BaMnGaF7 in C2/c by r2SCAN+U => compression modulus 71 GPa
trigonal CdPtSeO6 in P-31c by r2SCAN+rVV10 => G-modulus 64 GPa, Young's modulus (Y) 168 GPa
cubic cesium tetrathioarsenate (Cs3AsS4) in I-43m by r2SCAN meta-GGA => enthalpy of formation -1.02 eV per atom
kagome Fe3Sn2 in R-3m, (02-21) surface by r2SCAN+rVV10 (remark: perhaps lowered by a distortion) => surface energy 1.41 J/m²
cubic ThPd3 in Pm-3m, (111)-oriented surface by r2SCAN meta-GGA => workfunction 3.84 eV
triclinic GaSe2 in P-1 by r2SCAN+rVV10 => compression modulus 23 GPa
MgZr3Zn4 in I4/mmm by r2SCAN meta-GGA => density 6.50 g/cc, decomposition energy (negative if stable) 10 meV/atom, cohesive energy per atom 3.37 eV per atom, DOS at EF 0.34 per eV per atom
tetragonal Ti2CuSb3 in P-4m2 by r2SCAN meta-GGA => enthalpy of formation -0.33 eV per atom
TlNbSe2 in P-6m2 by r2SCAN meta-GGA => enthalpy of formation -0.86 eV per atom
orthorhombic CaPb3Se4 in Cmmm by HSE06 hybrid DFT => calculated direct band gap 1.00 eV
rhombohedral ordered Hg0.5Cd0.5Se0.5S0.5 in R3m, (02-21)-oriented surface by r2SCAN meta-GGA => surface energy 0.39 J/m²
monoclinic SbS2 in P21 by r2SCAN+rVV10 => G-modulus 17 GPa, Young's modulus (Y) 39 GPa
MgZnGe2As4 in I-4 by HSE06 hybrid DFT => enthalpy of formation -0.27 eV per atom
spinel MnRh2O4 by r2SCAN+U => G-modulus 51 GPa, Young's modulus (Y) 139 GPa
δ-yttrium dihydride by r2SCAN meta-GGA => energy difference (rutile type minus reference structure) 282 meV/atom
orthorhombic Ca5(BO3)3Cl in C2221 by PBE0 => enthalpy of formation -2.96 eV per atom
Sc3CO2 in C2/m by the RPA on formation and cohesion (on r2SCAN's orbitals) => energy of formation from the elements within the RPA -2.52 eV per atom, RPA atomization energy per atom 6.49 eV per atom
tetragonal Li3RhAl4 in I4/mmm by r2SCAN meta-GGA => enthalpy of formation -0.43 eV per atom
Mn4Fe3 in P1 by r2SCAN meta-GGA => compression modulus 89 GPa
tetragonal Fe3Co in P4/mmm by r2SCAN meta-GGA => magnetisation μ_0M computed with the r²SCAN functional 2.49 T
TiNi2 in I4/mmm by r2SCAN meta-GGA => average volume per atom 12.2 Å^3/atom
rucklidgeite (PbBi2Te4) by vdW-DF-cx => enthalpy of formation -0.27 eV per atom; vs observed: formation enthalpy = -168.5 kJ/mol (298 K)
rhombohedral LiCu4Se4 in R-3m, no spin by r2SCAN meta-GGA => average volume per atom 19.0 Å^3/atom
orthorhombic potassium beryllium phosphate (KBePO4) in Pna21 by r2SCAN meta-GGA => G-modulus 40 GPa, Young's modulus (Y) 98 GPa
tetragonal Fe5Ga2Si in I4/mmm by PBEsol+DMFT at 600 K with a fixed double counting, paramagnetic => DMFT bandgap Eg in the PM phase 0.0 eV, mass renormalisation factor within DMFT 4.00, γ_DMFT per f.u. 132.4 mJ/(mol K²), largest instantaneous local magnetic moment along one axis from DMFT 2.26 μB, long-time μ_loc (DMFT) 1.61 μB
tetragonal Ba5Sb3H in I4/mcm by r2SCAN meta-GGA => G-modulus 17 GPa, Young's modulus (Y) 41 GPa
orthorhombic thorium monosilicide (ThSi) in Pnma, (010)-oriented surface by r2SCAN meta-GGA => workfunction 2.90 eV
monoclinic KBPO4F in Cc by r2SCAN meta-GGA => enthalpy of formation -2.67 eV per atom
orthorhombic Co3In2Sn2 in Immm by r2SCAN meta-GGA => magnetic moment per atom 0.27 μ_B/atom
tetragonal BaCu2S2 in I4/mmm by HSE06 hybrid DFT => calculated band gap Eg 1.44 eV; vs observed: BaCu2S2 (phase not stated): band gap = 2.3 eV
trigonal CaAlSi2 in P-3m1 by r2SCAN meta-GGA => compression modulus 64 GPa
Ca2SnO4 in Pbam by G0W0 from r2SCAN => min. Eg^dir (G0W0, r2SCAN start) 5.21 eV, lowest direct bandgap relative to the fundamental bandgap (one-shot GW from r2SCAN) 0.03 eV; vs observed: band gap = 5.05 eV